DFT results

Task: estimate the r2SCAN meta-GGA result for BaLaRh4 in F-43m.
Answer: computed band gap 0.00 eV

Q: What does DD-RSH-CAM with spin-orbit coupling give for Si3As4 in P-43m?
A: The computed band gap is 0.74 eV.

Task: estimate the r2SCAN meta-GGA result for Nd2O2(CN2) in P-3m1 (remark: 4f levels left out).
Answer: computed band gap 4.15 eV

Q: What does HSE06 hybrid DFT give for PbSn3O8 in P3221?
A: The computed band gap is 2.62 eV.

Q: What does r2SCAN meta-GGA give for LaPdSn in P-62m?
A: The computed band gap is 0.00 eV.

Task: estimate the DD-RSH-CAM with spin-orbit coupling result for NaLaNb4O12 in I4/mmm.
Answer: computed band gap 3.74 eV

Task: estimate the HSE06 hybrid DFT result for GeSiSe3 in C2/m.
Answer: computed band gap 1.54 eV

Q: What does r2SCAN meta-GGA give for Zr3Cu3Sn3H2 in P-62m?
A: The computed band gap is 0.00 eV.